Simulation summary

With r2SCAN+rVV10, we obtain for Ag3TeS3Cl (space group R3m) an electron effective mass of 0.39 electron masses.
Calculations on LaYBiO2 (space group I4mm) with r2SCAN meta-GGA yield a formation energy of -2.92 eV per atom.
Calculations on LAMOX (La2Mo2O9) (space group P1) with r2SCAN meta-GGA yield an electron density of states mass of 6.9 m_e, an effective density of conduction states at 300 K of 4.6e+20 per cm³, a distance to the next conduction band of 0.11 eV, a hole mass of 3.4 m_e, a hole density of states mass of 4.8 m_e and an effective density of valence states at 300 K of 2.6e+20 per cm³.
With r2SCAN+rVV10, we obtain for K2ErTmTe4 (space group P2/m) an electrons per atom (filled shells, K 3p) of 6.0, a band centre from the valence band top (filled shells, K 3p) of -13.89 eV, an electrons per atom (filled shells, Er 5d) of 1.8, an electrons per atom (filled shells, Tm 5d) of 1.8, an electrons per atom (filled shells, Te 5s) of 1.7 and a band centre from the valence band top (filled shells, Te 5s) of -10.25 eV.
With r2SCAN+rVV10, we obtain for CaLaCuTeS2 (space group Cmcm) an elastic constant (C44) of 1.2 GPa, an elastic constant (C55) of 25.4 GPa and an elastic constant (C66) of 23.0 GPa.
Calculations on LiIn2NpCl6 (space group C2/m) with r2SCAN+rVV10 yield a hole mass (at 19° from the normal to the bc plane) of 29 m_e.
With r2SCAN meta-GGA, we obtain for SrCa3Au (space group Cm) a magnetic moment of 0.04 μB per atom.
With r2SCAN+rVV10, we obtain for SrBi2Sb (space group P4/mmm) a reflectance (450 nm) of 73 %, a reflectance (550 nm) of 76 %, a reflectance (633 nm) of 79 % and a reflectance (650 nm) of 79 %.
Calculations on Tl2MnI2Br4 (space group C2/m) with r2SCAN+U+rVV10 yield a site moments (Mn) of 3.86 μB, a site moments (I) of -0.26 μB and a site moments (Br) of -0.08 μB.
Calculations on Cs2NdInCl6 (space group P21/c) with r2SCAN+rVV10 (remark: 4f levels left out) yield a calculated least direct gap of 3.49 eV.
With r2SCAN meta-GGA, we obtain for Ta2VAu2 (space group I4/mmm) a field gradient Vzz (Ta) of 6.59 ×10²¹ V/m², a field gradient's asymmetry (Ta) of 0.00, a quadrupole coupling size (Ta) of 505 MHz, a highest NQR line (Ta) of 108 MHz, a field gradient Vzz (V) of 3.03 ×10²¹ V/m² and a field gradient's asymmetry (V) of 0.00.
With r2SCAN+rVV10, we obtain for Cs5As2At (space group I4/mcm) an electrons per atom (filled shells, Cs 5p) of 6.0, a band centre from the valence band top (filled shells, Cs 5p) of -10.29 eV, an electrons per atom (filled shells, As 4s) of 1.8, a band centre from the valence band top (filled shells, As 4s) of -9.39 eV, an electrons per atom (filled shells, As 4p) of 4.4 and a band centre from the valence band top (filled shells, As 4p) of -1.23 eV.
Calculations on Ta4BP (space group P4/mcc) with r2SCAN meta-GGA yield a bulk modulus of 248 GPa.
With r2SCAN+rVV10, we obtain for C10H15NO (space group P21) a mean Bader basin volume (C) of 9.2 Å³, a mean Bader basin volume (H) of 6.3 Å³, a mean Bader basin volume (O) of 15.9 Å³ and a mean Bader basin volume (N) of 9.7 Å³.
Calculations on Zr9Mo4Rh (space group P63/mmc) with r2SCAN meta-GGA yield a formation energy of -0.18 eV per atom.
Calculations on Hf2TeS6 (space group C2/m) with r2SCAN+rVV10 yield a volume of 23.6 Å³ per atom.
With r2SCAN meta-GGA, we obtain for Ni2PtSi (space group P4/mmm) a states at the Fermi level per eV per atom of its element (Ni 3d) of 0.54, a states at the Fermi level per eV per atom of its element (Pt 5d) of 0.27 and a states at the Fermi level per eV per atom of its element (Si 3p) of 0.087.
Calculations on NiTeSe (space group Pmn21) with r2SCAN meta-GGA yield an electrons per atom (filled shells, Se 4p) of 4.5 and a band centre from the Fermi level (filled shells, Se 4p) of -4.23 eV.
Calculations on Sc3NiZn (space group Cmcm) with r2SCAN meta-GGA yield a volume of 18.6 Å³ per atom.
Calculations on Rb3TeF (space group Pm-3m) with r2SCAN+rVV10 yield a volume of 32.7 Å³ per atom.
With r2SCAN meta-GGA, we obtain for LuRuB2 (space group Pnma) a wavelength (dip in reflectance) of 450 nm and a reflectance (dip in reflectance) of 41 %.
With r2SCAN meta-GGA, we obtain for KLa2NbO6 (space group C2/m) a gap slope with pressure of 2.6 meV/GPa, a calculated gap slope with log volume of -0.26 eV, a calculated least direct gap slope with log volume of -0.25 eV and a hydrostatic bulk modulus of 98.4 GPa.
Calculations on GaSnTaO6 (space group P-31c) with r2SCAN meta-GGA yield a hole mass (in the ab plane) of 9.8 m_e and a hole mass (along c) of 1.4 m_e.
With r2SCAN meta-GGA, we obtain for LaPtZn (space group Pnma) a wavelength (dip in reflectance) of 440 nm and a reflectance (dip in reflectance) of 41 %.